Calculated properties

At the r²SCAN+rVV10 level, C32H36Al2Cl2CrN2S2 [No. 2] shows a modulus of the chlorine nuclear quadrupole coupling e²Qq/h of 16.2 MHz and a highest Cl NQR frequency of 8.16 MHz.

At the r2SCAN meta-GGA level, HfTiAu6 [Pmm2] shows a modulus of the titanium nuclear quadrupole coupling e²Qq/h of 7.20 MHz and a highest Ti NQR frequency of 1.53 MHz.

At the r²SCAN+U level, Cu3Ru4O12 [No. 204] shows a modulus of the ruthenium nuclear quadrupole coupling e²Qq/h of 10.4 MHz, a highest Ru NQR frequency of 3.11 MHz, an electric field gradient (EFG) Vzz at oxygen nuclei of -9.23 ×10²¹ V/m², an O quadrupolar asymmetry parameter ηQ of 0.39, a modulus of the oxygen nuclear quadrupole coupling e²Qq/h of 5.71 MHz and a highest O NQR frequency of 1.67 MHz.

According to r2SCAN meta-GGA, BaSr2Ga2Ge2 [Immm] has a modulus of the strontium nuclear quadrupole coupling e²Qq/h of 0.915 MHz, a highest Sr NQR frequency of 0.152 MHz, an electric field gradient (EFG) Vzz at gallium nuclei of -1.67 ×10²¹ V/m², a Ga quadrupolar asymmetry parameter ηQ of 0.21, a modulus of the gallium nuclear quadrupole coupling e²Qq/h of 6.89 MHz and a highest Ga NQR frequency of 3.47 MHz.

According to r2SCAN meta-GGA, TiTaGaC [P-6m2] has a modulus of the tantalum nuclear quadrupole coupling e²Qq/h of 759 MHz, a highest Ta NQR frequency of 163 MHz, an electric field gradient (EFG) Vzz at carbon nuclei of 0.19 ×10²¹ V/m² and a C quadrupolar asymmetry parameter ηQ of 0.00.

According to r²SCAN+U, ZnIn2VO6 [No. 1] has a modulus of the vanadium nuclear quadrupole coupling e²Qq/h of 8.65 MHz and a highest V NQR frequency of 1.84 MHz.

According to r²SCAN+rVV10, K2CaCdSb2 [No. 115] has a modulus of the calcium nuclear quadrupole coupling e²Qq/h of 0.112 MHz, a highest Ca NQR frequency of 0.024 MHz, an electric field gradient (EFG) Vzz at cadmium nuclei of 2.93 ×10²¹ V/m², a Cd quadrupolar asymmetry parameter ηQ of 0.00, an electric field gradient (EFG) Vzz at antimony nuclei of -26.2 ×10²¹ V/m² and a Sb quadrupolar asymmetry parameter ηQ of 0.69.

According to r²SCAN+U, Rb2CeInBr6 [No. 14] has a modulus of the indium nuclear quadrupole coupling e²Qq/h of 22.0 MHz and a highest In NQR frequency of 3.46 MHz.